Calculations on the reaction SiMe3Cl → SiMe3* + Cl* (dissociative adsorption) on unpassivated Si(100) p(2×2) surface with buckled dimers (1.18 nm² supercell) with transition-state theory on r²SCAN+rVV10 (remark: this method missed its lab check on barriers) yield a log10 of the gas-surface reaction rate in s⁻¹ per free site at a reactant gas pressure of 1 Torr and 100 °C of 3.7, a log10 of the gas-surface reaction rate in s⁻¹ per free site at a reactant gas pressure of 1 Torr and 200 °C of 3.0, a log10 of the gas-surface reaction rate in s⁻¹ per free site at a reactant gas pressure of 1 Torr and 300 °C of 2.5, a log10 of the gas-surface reaction rate in s⁻¹ per free site at a reactant gas pressure of 1 Torr and 400 °C of 2.2, a log10 k (s⁻¹) for barrier crossing from the adsorbed state, 100 °C of 6.9 and a log10 k (s⁻¹) for barrier crossing from the adsorbed state, 200 °C of 7.9.
With transition-state theory on HSE06-D3(BJ)//r²SCAN+rVV10 with a CCSD(T) cluster correction, we obtain for the etch step (*O)SiF3 + CF4(g) → *OCF3 + SiF4(g) (CF4 breaking the last Si-O back bond; once the site has reacted with 1 HF) on amorphous SiO2 with 4.1 × 10¹⁴ F atoms/cm² (scission of the 1.61 Å bond at the Si with starting bonds Si-F 1.56, 1.57, 1.57 Å and Si-O 1.61 Å, in-plane cell area 1.45 nm²) (remark: r2SCAN+rVV10 missed its lab check on barriers; one patch of a glass that a learned potential made; one site of one small amorphous model; the surface is metastable, as it has a lower form) a log₁₀[r(1 Torr, 25 °C)/s⁻¹] for reaction from the gas phase (r per free site) of -54.5, a log₁₀[r(1 Torr, 250 °C)/s⁻¹] for reaction from the gas phase (r per free site) of -30.5, a log₁₀[r(1 Torr, 600 °C)/s⁻¹] for reaction from the gas phase (r per free site) of -17.5 and a log₁₀ of the surface reaction rate constant k (s⁻¹) from the adsorbed state at 25 °C of -45.3.